Simulation summary

the reaction HCHO* → CH2* + O* on Ru(0001) precovered with 1.3 COD per nm² (1.59 nm² cell, cod: 1,5-cyclooctadiene) was studied in r²SCAN+rVV10//rev-vdW-DF2 (remark: the same calculation in rev-vdW-DF2 missed its lab check on clean surfaces' barriers; the clean surface's cell may differ in width), where its TS energy shift, covered minus clean surface, gas-referenced equals 0.02 eV. the reaction Rh(acac)(cod)* → Rh(cod)* + acac* on Rh(211) precovered with 7.9 O per nm² (1.78 nm² cell, acac: acetylacetonate, cod: 1,5-cyclooctadiene) was studied in RPBE//rev-vdW-DF2 (remark: the clean surface was searched harder than the layer; only an estimate, as no saddle converged; it binds differently on the clean surface), where its TS energy shift, covered minus clean surface, gas-referenced equals 1.12 eV. SiHCl3* → SiCl3* + H* on Si-terminated NbSi2(10-12) with 13.7 Si/nm² preadsorbed (A = 1.53 nm²) was studied in optB88-vdW//rev-vdW-DF2 (remark: the same calculation in rev-vdW-DF2 missed its lab check on clean surfaces' barriers; the layer has a lower arrangement that the search missed; the surface itself rearranges; the clean surface's value is doubtful), where its TS energy shift, covered minus clean surface, gas-referenced equals 0.35 eV. the reaction H2O2* → 2 OH* on Ir(111) precovered with 1.9 hfac per nm² (1.61 nm² cell, hfac: hexafluoroacetylacetonate) was studied in r²SCAN+rVV10//rev-vdW-DF2 (remark: the same calculation in rev-vdW-DF2 missed its lab check on clean surfaces' barriers; the saddle has no imaginary mode on a rigid slab; the saddle is mainly another motion than the bond's breaking; the clean surface's cell may differ in width; the top lies below the separated reactants or products), where its TS energy shift, covered minus clean surface, gas-referenced equals -0.49 eV. the reaction of adsorbed H2O with adsorbed Cl to give adsorbed HCl and adsorbed OH on Mo(321) pre-covered with 7.2 Cl atoms per nm² (A = 1.11 nm²) was studied in RPBE//rev-vdW-DF2 (remark: it binds differently on the clean surface), where its TS energy shift, covered minus clean surface, gas-referenced equals 1.18 eV. Within RPBE//rev-vdW-DF2, the reaction SiH4* + F* → SiH3* + HF* on Si-terminated Mo3Si(110) precovered with 17.7 F per nm² (A = 1.35 nm²) (remark: the surface itself rearranges; the layer rearranges into a higher form than its reference, and a lower one may exist; only an estimate, as no saddle converged; it binds differently on the clean surface) is found to have a TS energy shift, covered minus clean surface, gas-referenced of 3.39 eV. Within RPBE//rev-vdW-DF2, the reaction Al(C2H5)3* → Al(C2H5)2* + C2H5* on Al-terminated RuAl(100) precovered with 1.9 dmbd per nm² (1.61 nm² cell, dmbd: 2,3-dimethylbutadiene) (remark: the layer rearranges into a higher form than its reference, and a lower one may exist; the clean surface's cell may differ in width) is found to have a TS energy shift, covered minus clean surface, gas-referenced of 2.13 eV. Within rev-vdW-DF2, the reaction Co(CH2CHCH2)(CO)3* → Co(CH2CHCH2)(CO)2* + CO* on Si-terminated CoSi2(111) precovered with 6.1 Co per nm² (1.49 nm² cell) (remark: this method missed its lab check on clean surfaces' barriers; the barrier may be far too high, as the path may not begin at the reactant's lowest pose; it binds differently on the clean surface) is found to have a TS energy shift, covered minus clean surface, gas-referenced of -1.97 eV. the reaction AlH3(N(CH3)3)* → AlH2(N(CH3)3)* + H* on Al-terminated γ-TiAl(110) precovered with 7.3 Br per nm² (1.37 nm² cell) was studied in optB88-vdW//rev-vdW-DF2 (remark: the same calculation in rev-vdW-DF2 missed its lab check on clean surfaces' barriers; the layer has a lower arrangement that the search missed; the surface itself rearranges; counts from the reactant's rearranged layer; the top may be too high, as its layer is in a higher form than the reactant's; may include a further rebuilding of the surface; it binds differently on the clean surface), where its TS energy shift, covered minus clean surface, gas-referenced equals -0.15 eV. the reaction SiH3N(CH3)2* → N(CH3)2* + SiH3* on Si-terminated tetragonal MoSi2(112) precovered with 2.4 (CH3)3CN per nm² (A = 1.65 nm²) was studied in RPBE//rev-vdW-DF2 (remark: DFT didn't follow the whole path; it binds differently on the clean surface; the clean surface's cell may differ in width), where its TS energy shift, covered minus clean surface, gas-referenced equals 2.28 eV. the reaction Ni(dmap)2* → Ni(dmap)* + dmap* on Ni/Si-terminated NiSi(111) precovered with 13.0 Si per nm² (1.54 nm² cell, dmap: 1-dimethylamino-2-propoxide) was studied in optB88-vdW//rev-vdW-DF2 (remark: the same calculation in rev-vdW-DF2 missed its lab check on clean surfaces' barriers; the search may have missed a lower arrangement of the layer; the clean surface was searched harder than the layer; it binds differently on the clean surface; the clean surface's cell may differ in width), where its TS energy shift, covered minus clean surface, gas-referenced equals 2.71 eV. Within RPBE//rev-vdW-DF2, Co(CO)4_ads → Co(CO)3_ads + CO_ads on the Co/Si-terminated (100) face of CoSi (areal density of preadsorbed Si = 13.7 nm⁻²) (A = 1.17 nm²) (remark: the saddle has no imaginary mode on a rigid slab; the surface itself rearranges; the clean surface's value is doubtful) is found to have a TS energy shift, covered minus clean surface, gas-referenced of 0.84 eV. Within r²SCAN+rVV10//rev-vdW-DF2, the reaction Cu(P(CH3)3)(acac)* → Cu(CH3C(O)CHC(CH2)O)(P(CH3)3)* + H* on Al-terminated θ-CuAl2(001) precovered with 5.5 C2H5 per nm² (1.83 nm² cell, acac: acetylacetonate) (remark: the same calculation in rev-vdW-DF2 missed its lab check on clean surfaces' barriers; the surface itself rearranges; the layer rearranges into a higher form than its reference, and a lower one may exist; it binds differently on the clean surface) is found to have a TS energy shift, covered minus clean surface, gas-referenced of 2.38 eV. Cl loss from adsorbed Al(CH3)2Cl to give Al(CH3)2* and Cl* on the Al/Ir termination of IrAl(110) in the presence of preadsorbed Ir (15.6 atoms nm⁻²) (A = 1.02 nm²) was studied in optB88-vdW//rev-vdW-DF2 (remark: the same calculation in rev-vdW-DF2 missed its lab check on clean surfaces' barriers; the barrier may be far too high, as the path may not begin at the reactant's lowest pose; the clean surface's value is doubtful), where its TS energy shift, covered minus clean surface, gas-referenced equals -0.77 eV. Within rev-vdW-DF2, CoCl2* dissociation to CoCl* and Cl* on the Al/Co-terminated CoAl(110) surface at a preadsorbed Al coverage of 14.3 nm⁻² (A = 0.91 nm²) (remark: this method missed its lab check on clean surfaces' barriers; the clean surface's value is doubtful) is found to have a TS energy shift, covered minus clean surface, gas-referenced of -1.33 eV. SiH3CH3* → CH3* + SiH3* on silicon-terminated C54-TiSi2(111) with 8.8 preadsorbed Si atoms/nm² (A = 1.36 nm²) was studied in rev-vdW-DF2 (remark: this method missed its lab check on clean surfaces' barriers; it binds differently on the clean surface), where its TS energy shift, covered minus clean surface, gas-referenced equals 0.93 eV. Within r²SCAN+rVV10//rev-vdW-DF2, the reaction Ti(N(CH3)2)2Cl2* → Ti(CH3NCH2)(N(CH3)2)Cl2* + H* on Al-terminated Al3Ti(110) precovered with 5.0 C2H5 per nm² (A = 1.4 nm²) (remark: the same calculation in rev-vdW-DF2 missed its lab check on clean surfaces' barriers; the barrier may be too high, as the path starts above the reactants' lowest state; the program warned about an electronic state; the layer rearranges into a higher form than its reference, and a lower one may exist; it binds differently on the clean surface) is found to have a TS energy shift, covered minus clean surface, gas-referenced of 2.19 eV.